Calculated properties

the first intermediate in the aqueous cleavage of the Si-N bond of Si(NH2)3-NHSiF3 (a cluster model of silicon nitride) by HF2⁻, 3 further explicit waters, etchant at 1 mol/L, associative path; at this point: adduct / ωB97M-V/SMD//B3LYP-D4 / Wiberg bond index (WBI) for the Si-N bond to the departing group 0.67 / IAO-derived charge of the silicon center 1.77 e / IAO-derived partial atomic charge on the N being displaced -1.22 e / bond order (Wiberg) of the new Si–F linkage 0.45
cristobalite-like germanium diselenide in #122, interstitial As atom / hybrid DFT (HSE06) (remark: this charge state isn't settled) / dNN(As–Se) at q = 0 2.37 Å / dNN(As–Se) at q = -1 2.40 Å
Nb(CH3)Cl2_ads → Nb(CH3)Cl_ads + Cl_ads on silicon-terminated NbSi2(10-12) / harmonic transition-state theory on optB88-vdW//rev-vdW-DF2 (remark: the same calculation in rev-vdW-DF2 missed its lab check on barriers) / log₁₀(k_−1/s⁻¹), reverse step, per site with θ = 1 for each reacting adsorbate, T = 300 °C 8.4
wet-etch step in which NH3 in water breaks the Si-O bond of the SiO2 cluster model Si(OH)3-OSiH3, 3 additional explicit H₂O, etchant at 1 mol L⁻¹, associative reaction path / LC-ωPBE-D3(BJ)/SMD//B3LYP-D4 (remark: this method missed its lab check) / Gibbs free energy barrier at 25 °C (largest rise from the reactants or any preceding minimum) 115.3 kJ/mol / log10 of the pseudo-first-order Eyring rate constant per bond in s⁻¹ at 25 °C and 1 mol/L etchant -7.4
Si3N4, recoiling N atom, β-Si3N4 structure, on a threefold axis, bonded to 3 Si, 182-atom cell at 0 K, kicked about 3° off [0001], 87° from pointing at a bonded neighbour, on a line that passes 0.1 Å from the N atom 2.9 Å ahead, one trajectory after a recoil of 17.2 eV / r2SCAN molecular dynamics / PKA displacement at t = 2.94 fs 0.45 Å / PKA displacement at t = 3.7 fs 0.56 Å / PKA displacement at t = 5.27 fs 0.78 Å / PKA displacement at t = 7.85 fs 1.11 Å / PKA displacement at t = 11.98 fs 1.55 Å / PKA displacement at t = 17.49 fs 1.96 Å
the aqueous cleavage of the Si-N bond of Si(NH2)3-NHSiH3 (a cluster model of silicon nitride) by two HF, 3 further explicit waters, etchant at 1 mol/L, its parts already together, associative path / ωB97M-V/C-PCM//B3LYP-D4 (remark: this method missed its lab check) / Gibbs free energy of the third intermediate (adduct) relative to the separated reactants at 25 °C -86.6 kJ/mol / G(INT4, adduct) − G(separated reactants) at 25 °C -44.5 kJ/mol / free energy of the fifth transition state (hydrogen transfer) with respect to the isolated reactants at 25 °C -43.9 kJ/mol / Gibbs free energy at 25 °C of adduct intermediate Int5 referenced to the infinitely separated reactants -53.6 kJ/mol / free energy of the sixth transition state (Si-N bond breaking) relative to the isolated reactants at 25 °C -44.6 kJ/mol / ΔG of the product complex vs. separated reactants (25 °C) -93.6 kJ/mol
hexagonal gallium(III) nitride in #186, F interstitial at an a-type TED, Burgers vector 1/3⟨11-20⟩, line along [0001], glide plane (1-100), core structure: 5/7 ring, one defect per 10.4 Å of line / DFT (r2SCAN) (remark: not checked against measurements) / +1/0 charge-state transition energy at the dislocation core, referenced to the bulk valence band edge 1.59 eV / 0/-2 charge-state transition energy at the dislocation core, referenced to the bulk valence band edge 1.80 eV / (+3/+2) transition level above the bulk valence band maximum for the defect in bulk material 0.02 eV / (+2/-1) transition level above the bulk valence band maximum for the defect in bulk material 0.34 eV
Si(001)-2×1 with all other surface sites capped by H, band of the symmetric As-H stretch of AsH2 bonded to Ge (one mode per cell) at the reacting site after the step AsH3(g) → AsH2* + H* (at the two atoms of one dimer (bare Ge and bare Ge)), simulation cell of 2.4 nm² / DFT (PBEsol) (remark: not checked against measurements; the product may have lower forms) / IR band intensity per simulation cell (electric field along the surface normal) 0.2 km/mol